{"formula": "GaGeSb", "sg": "P-3m1", "case": "(01-11) surface, ending in GaGeSb over GaGeSb", "xc": "r2SCAN+rVV10", "change in distance of the outermost Ga atoms from the slab midplane on relaxation [Å]": -0.47, "change in distance of the outermost Sb atoms from the slab midplane on relaxation [Å]": 0.38, "change in distance of the outermost Ge atoms from the slab midplane on relaxation [Å]": 0.02}
{"formula": "Ca10Al6Ge9", "sg": "R-3m", "case": "(11-20) surface, ending in Ca over Ge", "xc": "r2SCAN", "change in distance of the outermost Ca atoms from the slab midplane on relaxation [Å]": -0.44}
{"formula": "(0 1 0)-oriented AuNd2P2O surface", "sg": "C2/m", "case": "AuNd2P2O-terminated, with AuNd2P2O beneath", "xc": "r2SCAN", "change in distance of the outermost Au atoms from the slab midplane on relaxation [Å]": -0.30, "change in distance of the outermost P atoms from the slab midplane on relaxation [Å]": 0.20, "change in distance of the outermost O atoms from the slab midplane on relaxation [Å]": -0.06}
{"formula": "(1 0 1)-oriented MgP2 surface", "sg": "P43212", "case": "MgP-terminated, with P beneath", "xc": "r2SCAN", "change in distance of the outermost Mg atoms from the slab midplane on relaxation [Å]": -0.77, "change in distance of the outermost P atoms from the slab midplane on relaxation [Å]": -0.01}